Simulation summary

r²SCAN run on SrIrSi2 (Cmcm), Ir-193 Moessbauer spectrometry finished: isomer shift against Ir metal (Ir) = 1.10 mm/s
r²SCAN run on La4RuIr (Cmmm), Ir-193 Moessbauer spectrometry finished: isomer shift against Ir metal (Ir) = 3.62 mm/s
r2SCAN+rVV10 run on La4IrTe3 (P2/c), 193Ir Mössbauer spectrum finished: isomer shift against Ir metal (Ir) = 3.46 mm/s
r2SCAN+rVV10 run on Tl3IrCl6 (P21/c), 193Ir Mössbauer spectrum finished: isomer shift against Ir metal (Ir) = -2.00 mm/s
r²SCAN run on NbCo4Ir (F-43m), Ir-193 Moessbauer spectrometry finished: isomer shift against Ir metal (Ir) = 0.24 mm/s, quadrupole splitting (Ir) = 0.00 mm/s
r²SCAN run on NbMoIrPt (Pmmm), Ir-193 Moessbauer spectrometry finished: isomer shift against Ir metal (Ir) = 0.86 mm/s
r²SCAN run on ZrFeIrGa (F-43m), 193Ir Mössbauer spectrum finished: isomer shift against Ir metal (Ir) = 0.61 mm/s
r²SCAN run on Lu3Ir2Hg (P4/mmm), Ir-193 Moessbauer spectrometry finished: isomer shift against Ir metal (Ir) = 1.20 mm/s
r²SCAN run on ScIr2Al2 (P4/mbm), Ir-193 Moessbauer spectrometry finished: isomer shift against Ir metal (Ir) = 0.41 mm/s
r²SCAN run on CaIr4As12 (Im-3), Ir-193 Moessbauer spectrometry finished: isomer shift against Ir metal (Ir) = -0.26 mm/s
r²SCAN run on Ti8IrSn2 (Immm), Ir-193 Moessbauer spectrometry finished: isomer shift against Ir metal (Ir) = 2.56 mm/s
r²SCAN run on Sc12IrIn3 (P4/mmm), Ir-193 Moessbauer spectrometry finished: isomer shift against Ir metal (Ir) = 1.43 mm/s
r²SCAN run on Zr2IrSi (Amm2), 193Ir Mössbauer spectrum finished: isomer shift against Ir metal (Ir) = 2.10 mm/s
r²SCAN run on Ti2Fe2Ir2GaAl (P-4m2), 193Ir Mössbauer spectrum finished: isomer shift against Ir metal (Ir) = 0.79 mm/s
r²SCAN run on La2IrZn (Amm2), Ir-193 Moessbauer spectrometry finished: isomer shift against Ir metal (Ir) = 1.95 mm/s
r²SCAN run on CaIrPdSi2 (I-4m2), 193Ir Mössbauer spectrum finished: isomer shift against Ir metal (Ir) = 0.00 mm/s
r2SCAN+rVV10 run on Pt5IrSe12 (C2/m), Ir-193 Moessbauer spectrometry finished: isomer shift against Ir metal (Ir) = -0.61 mm/s
r²SCAN run on Co5Ir (P-62m), Ir-193 Moessbauer spectrometry finished: isomer shift against Ir metal (Ir) = 0.99 mm/s
r²SCAN run on IrZn6 (Cmmm), Ir-193 Moessbauer spectrometry finished: isomer shift against Ir metal (Ir) = -0.39 mm/s
r²SCAN run on La4Ir (Cmce), 193Ir Mössbauer spectrum finished: isomer shift against Ir metal (Ir) = 3.66 mm/s
r²SCAN run on CsIrHF6 (P1), 193Ir Mössbauer spectrum finished: isomer shift against Ir metal (Ir) = -1.70 mm/s
r²SCAN run on HfNiRhIr (Pmmm), Ir-193 Moessbauer spectrometry finished: isomer shift against Ir metal (Ir) = 0.96 mm/s
r²SCAN run on BaIrSi2 (R-3m), 193Ir Mössbauer spectrum finished: isomer shift against Ir metal (Ir) = 0.69 mm/s
r²SCAN run on Ca2Ni3IrGe4 (P-4m2), Ir-193 Moessbauer spectrometry finished: isomer shift against Ir metal (Ir) = 0.02 mm/s
r2SCAN+rVV10 run on PdIrSe4 (P2/m), Ir-193 Moessbauer spectrometry finished: isomer shift against Ir metal (Ir) = -0.46 mm/s
r²SCAN run on IrPd8Pt2 (C2/m), Ir-193 Moessbauer spectrometry finished: isomer shift against Ir metal (Ir) = 0.01 mm/s
r²SCAN run on La8IrPt2C (P2/m), Ir-193 Moessbauer spectrometry finished: isomer shift against Ir metal (Ir) = 3.66 mm/s
r²SCAN run on Sc2IrGa (Fm-3m), 193Ir Mössbauer spectrum finished: isomer shift against Ir metal (Ir) = 1.50 mm/s, quadrupole splitting (Ir) = 0.00 mm/s
r²SCAN run on MgIrCuZn (Pmmm), Ir-193 Moessbauer spectrometry finished: isomer shift against Ir metal (Ir) = -0.50 mm/s
r²SCAN run on Sc3RuIr2Ge3 (Amm2), Ir-193 Moessbauer spectrometry finished: isomer shift against Ir metal (Ir) = -0.09 mm/s
r²SCAN run on Zr7Ir3 (P6_3mc), Ir-193 Moessbauer spectrometry finished: isomer shift against Ir metal (Ir) = 2.94 mm/s
r²SCAN run on LaIrSn (Pnma), Ir-193 Moessbauer spectrometry finished: isomer shift against Ir metal (Ir) = 0.51 mm/s